Computed values

CdZn3S2Se2 [Cm], (010) surface, 7.9 Å film; DFT-HSE06; ⟨d$_{NN}$⟩ 2.352 angstrom; separation of the film's two opposite outermost atomic planes 6.553 angstrom; minimum distance between any two atoms 2.267 angstrom
InGa4Bi [P6/mmm], (11-20) surface, 4.7 Å film; DFT-PBEsol; ⟨d$_{NN}$⟩ 2.836 angstrom; separation of the film's two opposite outermost atomic planes 2.931 angstrom; minimum distance between any two atoms 2.651 angstrom
Mg$_{3}$Y$_{3}$Zn$_{2}$Al, (10-10)-oriented slab, ≈13-Å-thick layer with the outermost Y substituted by Gd, indices in the ordered crystal's lattice basis; DFT-PBEsol; ⟨d$_{NN}$⟩ 2.865 angstrom; distance between the outermost atomic planes 14.67 angstrom; substituent–host nearest-neighbor distance in the film 2.940 angstrom
ZrAuGa, (110) film, about 13 Å thick, with Al for the outermost Ga; DFT-PBEsol; ⟨d$_{NN}$⟩ 2.652 angstrom; distance between the outermost atomic planes 11.03 angstrom; substituent–host nearest-neighbor distance in the film 2.589 angstrom
CsO [Cmce], (110) surface, 15.9 Å film; DFT-HSE06; ⟨d$_{NN}$⟩ 2.170 angstrom; separation of the film's two opposite outermost atomic planes 14.60 angstrom; minimum distance between any two atoms 1.473 angstrom
RuNi (11-20) [P3m1], film 3.9 angstroms in thickness; DFT-PBEsol; ⟨d$_{NN}$⟩ 2.373 angstrom; separation of the film's two opposite outermost atomic planes 2.455 angstrom; minimum distance between any two atoms 2.267 angstrom
CaYRh4Sn2 [P-6m2], (11-20) surface, 8.9 Å film; DFT-r2SCAN; ⟨d$_{NN}$⟩ 2.698 angstrom; separation of the film's two opposite outermost atomic planes 6.618 angstrom; minimum distance between any two atoms 2.614 angstrom
CaAgGe2, (010) film, about 8 Å thick (on the ordered crystal's own axes), with Cu for the outermost Ag; DFT-PBEsol; ⟨d$_{NN}$⟩ 2.607 angstrom; distance between the outermost atomic planes 6.595 angstrom; substituent–host nearest-neighbor distance in the film 2.418 angstrom
In2S3 [Fddd], (010) surface, 5.4 Å film; DFT-r2SCAN; ⟨d$_{NN}$⟩ 2.440 angstrom; separation of the film's two opposite outermost atomic planes 4.643 angstrom; minimum distance between any two atoms 2.397 angstrom
Sc$_{3}$AuO$_{6}$ (100) [P-1], film 12.7 angstroms in thickness; DFT-HSE06; ⟨d$_{NN}$⟩ 1.996 angstrom; separation of the film's two opposite outermost atomic planes 12.27 angstrom; minimum distance between any two atoms 1.893 angstrom
La$_{3}$IrNi$_{2}$Zn$_{3}$, (10-10)-oriented slab, ≈12-Å-thick layer with the outermost La substituted by Ce, indices in the ordered crystal's lattice basis; DFT-PBEsol; ⟨d$_{NN}$⟩ 2.661 angstrom; distance between the outermost atomic planes 10.78 angstrom; substituent–host nearest-neighbor distance in the film 2.567 angstrom
Li2Ba2ThS5 [C2/m], (100) surface, 12.0 Å film; DFT-HSE06; ⟨d$_{NN}$⟩ 2.558 angstrom; separation of the film's two opposite outermost atomic planes 9.480 angstrom; minimum distance between any two atoms 2.342 angstrom